Computed values

formula	space group	case	functional	remark	result	measured
Ga$_{4}$Na$_{9}$	Cmcm, orthorhombic	at 2 GPa	MACE-MPA-0 (machine-learned potential)	-	volume per atom 24.0 Å³/atom	-
Sn6PbSi3	Cm	-4.5% uniaxial strain along [100]	r2SCAN meta-GGA	-	electronic DOS in a window of about ±0.2 eV centered on the Fermi energy 0.035 states/eV per atom; E$_{strain}$ 18.42 meV/atom; uniaxial normal stress (compression negative) -4.216 GPa	-
hexagonal CdTe	-	-	DFT (PBEsol)	-	C$_{33}$ 71.15 GPa; C$_{44}$ 11.83 GPa; Poisson's ratio (Hill) 0.351; longitudinal wave velocity of the polycrystalline aggregate 3.216 km/s; isotropic aggregate V$_{S}$ 1.540 km/s; Debye temperature Θ$_{D}$ from the average sound velocity 158.8 K	CdTe (zincblende, F-43m): Poisson's ratio = 0.41, longitudinal speed of sound = 3.35 km/s, transverse speed of sound = 1.7 km/s (300 K), Debye temperature = 160 K (calorimetric, low-temperature limit)
Sr2HfTiO6	Pmm2	-	DFT (PBEsol)	doubtful	m$_{h}$* (harmonic average over directions) 1.387 m_0	-
NbBiSr$_{4}$O$_{8}$	C2/m, monoclinic	-	DFT (PBE)	-	m$_{h}$* (harmonic average over directions) 0.305 m_0	-
Ga$_{5}$Co$_{9}$Y$_{2}$Dy$_{2}$	R$\bar{3}$m, rhombohedral	-	DFT (PBE)	-	volume per atom 15.1 Å³/atom	-
HgCdAg$_{2}$As$_{2}$S$_{6}$	P1, triclinic	-	r²SCAN+D3(BJ)	doubtful: it includes the strain energy of another functional's geometry	ΔE$_{f}$ -0.32 eV per atom	-
VN	P63mc	on the lattice of MoN	DFT (PBE)	-	electronic DOS in a window of about ±0.4 eV centered on the Fermi energy 0.583 states/eV per atom	-
YNaF$_{4}$	R$\bar{3}$m, rhombohedral	on the lattice of NaScF4	SCAN	-	calculated bandgap 7.69 eV	-
HfZr2Ti3N6	P3m1	+0.5% biaxial strain in the (11-20) plane	SevenNet-0 (machine-learned potential)	-	E$_{strain}$ 0.662 meV/atom; mean in-plane stress σ$_{∥}$ (positive = tensile) 1.949 GPa	-
CaBe2Ge2-type Pt$_{2}$SrAs$_{2}$	-	+3% biaxial strain in the (001) plane	DFT (PBEsol)	-	volume per atom 20.0 Å³/atom	-
Ti$_{3}$SnS$_{8}$	P$\bar{4}$, tetragonal	-	r²SCANh	-	calculated minimum direct energy gap 2.347 eV	-